Simulation summary

formula  system  method  Cd-C bond distance [Å]
gaseous dimethylcadmium (CdMe2)  Cd atom (bonded to 2 C), molecule in vacuo  r2SCAN+rVV10  2.11